When ZnSnBi₂ (space group I-42d) ([001] axis strained uniaxially by -1.5%) is calculated with GGA-PBEsol, the softest optical mode frequency at q = 0 (negative if unstable) is 23.63 1/cm.

We ran GGA-PBEsol on In₃NAs₂ (space group P3m1) and found that its softest optical mode frequency at q = 0 (negative if unstable) is 34.11 1/cm.

We ran r²SCAN on orthorhombic BaSi2 (space group Pnma) (-1.6% biaxial strain in the (010) plane) and found that its softest optical mode frequency at q = 0 (negative if unstable) is 53.88 1/cm.

We ran GGA-PBEsol on KTaAs2 (space group I-42d) (-0.8% biaxial strain in the (001) plane) and found that its softest optical mode frequency at q = 0 (negative if unstable) is 13.53 1/cm.

When Mg₆Zn₂N (space group Fm-3m) is calculated with GGA-PBEsol, the softest optical mode frequency at q = 0 (negative if unstable) is 63.75 1/cm, the electron-phonon coupling constant λ is 0.294 and the electron mean free path λ (300 K) is 14.93 nm.

We ran DFT-LDA on Cs₂SiCl₄Br₂ (space group I4/mmm) and found that its softest optical mode frequency at q = 0 (negative if unstable) is 55.42 1/cm.

We ran GGA-PBEsol on Ba₃SrAg₄Se₆ (space group Cm) (-1.5% isotropic strain within the (100) plane) and found that its softest optical mode frequency at q = 0 (negative if unstable) is 40.05 1/cm.

We ran HSE on VCuAl₂ (space group P4/mmm) and found that its softest optical mode frequency at q = 0 (negative if unstable) is 185.1 1/cm.

We ran GFN1-xTB (tight binding) on TiZr2S2Se4 (space group C2/m) (+2.25% biaxial strain in the (010) plane) (remark: doubtful: it relaxed to a cell whose proportions differ from the given one's by over 8%) and found that its softest optical mode frequency at q = 0 (negative if unstable) is 45.20 1/cm.

When YNi₂Zn₄ (space group I4/mmm) is calculated with GGA-PBEsol, the softest optical mode frequency at q = 0 (negative if unstable) is 102.2 1/cm, the ρph(300 K) in the ab plane is 13.45 micro-ohm cm, the e-ph resistivity at 300 K (I ∥ c) is 21.05 micro-ohm cm, the electron-phonon coupling constant λ is 0.243 and the electron mean free path λ (300 K) is 8.894 nm.

We ran GGA-PBEsol on Mg3RhGa2 (space group Immm) (-2% uniaxial strain along [100]) and found that its softest optical mode frequency at q = 0 (negative if unstable) is 72.32 1/cm.

When Sb₆S₃Se₂Te₄ (space group Cm) (under 3 GPa pressure) is calculated with rVV10, the softest optical mode frequency at q = 0 (negative if unstable) is 30.70 1/cm.

We ran MACE-MPA-0 (machine-learned potential) on Zr₃ScAu₄ (space group I4mm) and found that its softest optical mode frequency at q = 0 (negative if unstable) is 46.13 1/cm.

We ran r2SCAN+D3(BJ) on RbKLi₂Se₂ (space group P4mm) (+3% isotropic strain within the (110) plane) and found that its softest optical mode frequency at q = 0 (negative if unstable) is 70.99 1/cm, its ⟨ε∞⟩ is 3.720 and its directionally averaged long-wavelength refractive index is 1.929.

We ran PET-OMat-S (machine-learned potential) on CaMgIn (space group P4/nmm) (under 2 GPa pressure) and found that its softest optical mode frequency at q = 0 (negative if unstable) is 72.33 1/cm.

When KAgPtF₆ (space group P312) (keeping the RbAgPtF₆ lattice) is calculated with r²SCAN, the softest optical mode frequency at q = 0 (negative if unstable) is 30.71 1/cm, the ⟨ε∞⟩ is 2.213, the directionally averaged long-wavelength refractive index is 1.488 and the birefringence (ne − no) is -0.130.

When Sn₂PtTe₆ (space group P-3m1) is calculated with rVV10, the softest optical mode frequency at q = 0 (negative if unstable) is 22.90 1/cm.

We ran HSE on SnZrPb₂O₇ (space group C2) and found that its softest optical mode frequency at q = 0 (negative if unstable) is -57.95 1/cm.

We ran MACE-MPA-0 (machine-learned potential) on Zr₃AuZn₂ (space group P4/mmm) and found that its softest optical mode frequency at q = 0 (negative if unstable) is 63.87 1/cm.

When VAu₄ (space group I4/mmm) (-1.5% isotropic strain within the (001) plane) is calculated with MACE-MPA-0 (machine-learned potential), the softest optical mode frequency at q = 0 (negative if unstable) is 37.53 1/cm.

We ran PET-MAD-S 1.6 (machine-learned potential) on Mg₆BeSe₃Te₄ (space group R3m) and found that its softest optical mode frequency at q = 0 (negative if unstable) is 21.66 1/cm.

When CaInVF₆ (space group P312) is calculated with SevenNet-l3i5 (machine-learned potential), the softest optical mode frequency at q = 0 (negative if unstable) is 52.32 1/cm.

When 4H-germanium ([11-20] axis strained uniaxially by -1.6%) is calculated with r²SCAN, the softest optical mode frequency at q = 0 (negative if unstable) is 51.36 1/cm.

When Ca₂CoO₃ (space group P-3m1) is calculated with HSE, the softest optical mode frequency at q = 0 (negative if unstable) is 145.6 1/cm.